{"compound": "TiHfSSe3", "space_group": "P3m1", "system": "neutral Ti(i) center, 24 atoms per supercell", "method": "PBE+D3(BJ)", "density of states within about 0.4 eV of the Fermi level [states/eV per atom]": 0.425}
{"compound": "CuZrHf(100) surface", "space_group": "I4mm", "system": "9.5 Å thick film", "method": "PET-MAD-S 1.6 (machine-learned potential)", "surface energy [J/m2]": 2.12}